- a-GaZnO (Ga:Zn = 1:1), O atom (bonded to 1 Ga and 2 Zn; 3.60 Å from the defect) at an O vacancy (charge +2; the missing O was bonded to 2 Ga and 1 Zn; nearest metals Ga at 3.0 Å, Zn at 3.0 Å, Ga at 3.0 Å, Ga at 3.0 Å and Ga at 3.7 Å): r2SCAN meta-GGA (remark: such values missed their lab check; a learned potential made the glass; includes a lasting rearrangement of the glass) electric quadrupole coupling constant C_Q of the O-17 nucleus -5.27 MHz, η (EFG) 0.59